Calculated properties

Compound  Symmetry  System  Functional  Remark  Result
Cl-atom loss on electron ionization of gaseous LaFCl2 (products: LaFCl⁺ + Cl + 2 e⁻)  -  -  PBE0-D3(BJ)//ωB97X-D3(BJ)  not checked against measurements  thermochemical threshold Eth(0 K) 11.07 eV
wurtzite ZnO  P6_3mc  Al_{Zn} center, defects of charge +1, no scattering by free electrons or holes, mean over crystal directions  PBEsol (partly with r2SCAN force constants) + T-matrix and Boltzmann transport  the same calculation in r2SCAN missed its lab check on dopants that give free carriers; the defect's scattering is probably a little low  phonon thermal conductivity at 300 K and a defect density of 1 × 10¹⁷ cm⁻³ 46.4 W/m-K; lattice component of the thermal conductivity at 300 K with 1 × 10¹⁸ defects per cm³ 46.3 W/m-K; lattice thermal conductivity at 300 K for a defect concentration of 1 × 10¹⁹ cm⁻³ 45.4 W/m-K; κ_latt(300 K) at a defect concentration of 1×10²⁰ cm⁻³ 38.8 W/m-K; phononic thermal conductivity at 300 K with 1 × 10²¹ defects per cubic centimetre 20.4 W/m-K
a-SiO2 with a surface OH coverage of 4.1 per nm²  -  reaction O-H* + HfCp(NMe2)3 → O-Hf(C5H5)(NMe2)2* + HNMe2 (HfCp(NMe2)3 = (cyclopentadienyl)tris(dimethylamido)hafnium) at a full inhibitor layer of butyltrihydroxysilane (bound by Si(nBu)(OH)3 + H* → SiC4H11O2* + H2O; 2.8 per nm²), less one molecule per cell,, 1.45 nm² supercell, gas pressure 10 Pa  transition-state theory on HSE06-D3(BJ)//r2SCAN+rVV10  not checked against measurements; one patch of a glass that a learned potential made; the slab has a lower form; with estimated vibrations  log10(k/s⁻¹) from the adsorbed state at 250 °C 11.4
outward O diffusion at the Si-terminated (112) surface of tetragonal WSi2  -  1.2 O/nm², subsurface (≤ 2.15 Å deep) → surface, most stable site of each  rev-vdW-DF2 + harmonic transition-state theory  not checked against measurements; a host atom moved far off its site; almost no barrier, so only a formal rate  base-10 logarithm of the rate constant in s⁻¹ at 200 °C 12.8; base-10 logarithm of the rate constant in s⁻¹ at 300 °C 12.8; base-10 logarithm of the rate constant in s⁻¹ at 400 °C 12.8
gaseous InMe3(SMe2)  -  name: (dimethyl sulfide)trimethylindium  binary-encounter-Bethe (BEB) theory on Hartree-Fock orbitals with an ωB97M-V threshold  not checked against measurements  total electron-impact ionization cross section at 70 eV 22.9 Å²; total electron-impact ionization cross section at 100 eV 22.2 Å²; total electron-impact ionization cross section at 200 eV 17.5 Å²; total electron-impact ionization cross section at 500 eV 10.3 Å²; total electron-impact ionization cross section at 1000 eV 6.25 Å²
cubic N1 Ti1  Fm-3m  free-standing (100) slab, 1.48 nm thick,, d = 7 ML, current parallel to [011], T = 300 K  PBEsol on rescaled r2SCAN geometries  not checked against measurements  ballistic conductance per unit width 24.0 G₀/nm; ballistic conductance per unit cross-sectional area 1.27 ×10¹⁵ S/m²; area-normalized ballistic conductance relative to bulk 0.998; CRTA conductivity divided by the bulk value at identical τ 0.919
the gas-phase dissociative electron attachment e⁻ + RhMeCl2 → RhMeCl⁻ + Cl  -  -  ωB97M-V//ωB97X-D3(BJ)  not checked against measurements; a ground state's spin is unsure  thermochemical threshold Eth(0 K) 0.72 eV
lone scandium atom on a free-standing one-layer 1H-NbS2 membrane with one vacant S column (two S atoms missing)  -  at the site where it adsorbs  rev-vdW-DF2  the same calculation in r2SCAN+rVV10 missed its lab check  atom-to-midplane distance of the sheet 2.30 Å